Cl on O's site in wolframite-type ScNbO4 in P2/c (site 4g at 0.24 0.11 0.59) was studied in r²SCAN with HSE06 band edges, where its charge-state transition level (+/0) referenced to the VBM equals 4.11 eV, its charge-state transition level (+/0) under the CBM equals 1.02 eV, its charge-state transition level (0/−) referenced to the VBM equals 4.29 eV and its charge-state transition level (0/−) under the CBM equals 0.84 eV.

Within hybrid DFT (HSE06), Se on Hg's site in HgCd3Se4 in P-43m is found to have a charge-state transition level (2+/+) referenced to the VBM of 0.19 eV, a charge-state transition level (2+/+) under the CBM of 0.88 eV, a charge-state transition level (+/0) referenced to the VBM of 0.39 eV and a charge-state transition level (+/0) under the CBM of 0.67 eV.